With LDA, we obtain for BaMn2SnO6 (P4/mmm) a net magnetization of 0.6 Bohr magnetons per atom.
Calculations on B3P2As (I-4m2, tetragonal) (uniaxial strain ε = -1% along [100]) with PBEsol (remark: doubtful) yield a CBM effective mass of 0.32 m₀.